Simulation summary

r²SCAN+SOC run on W2Ti2Si3Ge in Pm, No. 6 finished: volume = 15 Å³/atom
HSE run on HgIn4Sb4S in R3m, No. 160 finished: volume = 33 Å³/atom